With rev-vdW-DF2, we obtain for Cl adatom overlayer on Mo(110) (surface cell area 1.12 nm²) (remark: at best metastable in rev-vdW-DF2; a forced packing, past saturation) a work function (14.3 per nm²) of 5.72 eV and a mean Bader charge per adsorbate (14.3 per nm²) of -0.46 e.